DFT results

## Hf-Mo compound Hf2Mo in P-3m1
BEEF-vdW results
second-order elastic constant C33: 217.6 GPa
second-order elastic constant C44: 44.66 GPa
Hill-averaged Poisson ratio: 0.368
speed of sound (longitudinal, polycrystalline): 3.897 km s⁻¹
polycrystalline transverse sound velocity: 1.779 km s⁻¹
Debye temperature ΘD from the average sound velocity: 221.1 K

## sodium bismuth sulfide Na3BiS4 in I-42m
HSE06 results
second-order elastic constant C33: 25.14 GPa
second-order elastic constant C44: 9.85 GPa
Hill-averaged Poisson ratio: 0.369
speed of sound (longitudinal, polycrystalline): 3.321 km s⁻¹
polycrystalline transverse sound velocity: 1.513 km s⁻¹
Debye temperature ΘD from the average sound velocity: 163.5 K

## Br6 Cs1 Li2 Sb1 in R-3
optB88-vdW results
second-order elastic constant C33: 26.04 GPa
second-order elastic constant C44: 5.44 GPa
Hill-averaged Poisson ratio: 0.307
speed of sound (longitudinal, polycrystalline): 2.720 km s⁻¹
polycrystalline transverse sound velocity: 1.434 km s⁻¹
Debye temperature ΘD from the average sound velocity: 146.6 K

## S1 Sr2 Te1 in R-3m
r2SCAN results
second-order elastic constant C33: 70.53 GPa
second-order elastic constant C44: 34.82 GPa
Hill-averaged Poisson ratio: 0.232
speed of sound (longitudinal, polycrystalline): 4.290 km s⁻¹
polycrystalline transverse sound velocity: 2.535 km s⁻¹
Debye temperature ΘD from the average sound velocity: 262.2 K

## Zn2SnSe4 in I-42m
PBEsol results
second-order elastic constant C33: 57.88 GPa
second-order elastic constant C44: 29.85 GPa
Hill-averaged Poisson ratio: 0.251
speed of sound (longitudinal, polycrystalline): 3.447 km s⁻¹
polycrystalline transverse sound velocity: 1.986 km s⁻¹
Debye temperature ΘD from the average sound velocity: 224.9 K

## NbPt2S2Se4 in P3m1
rVV10 results
second-order elastic constant C33: 37.62 GPa
second-order elastic constant C44: 17.38 GPa
Hill-averaged Poisson ratio: 0.264

## strontium magnesium platinum germanide SrMgPtGe2 in I-4m2
PBEsol results
second-order elastic constant C33: 152.2 GPa
second-order elastic constant C44: 53.37 GPa
Hill-averaged Poisson ratio: 0.256
speed of sound (longitudinal, polycrystalline): 4.337 km s⁻¹
polycrystalline transverse sound velocity: 2.483 km s⁻¹
Debye temperature ΘD from the average sound velocity: 302.1 K

## titanium tantalum carbide TiTaC in I4_1md
PBEsol results
second-order elastic constant C33: 230.0 GPa
second-order elastic constant C44: 117.5 GPa
Hill-averaged Poisson ratio: 0.374
speed of sound (longitudinal, polycrystalline): 5.267 km s⁻¹
polycrystalline transverse sound velocity: 2.362 km s⁻¹
Debye temperature ΘD from the average sound velocity: 335.7 K